[r2SCAN] Fe7 Sc4 Si1 (P-3m1): max. atomic moment = 2.68 μ_B, magnetization = 0.00 T, magnitude of the spin polarization at the Fermi level = 0.00 %, min(E_non-FM) − EFM = -26 meV per magnetic atom
[r2SCAN] Ga4 N5 Sc1 (Pmn21): cell volume per atom = 11.4 Å³/atom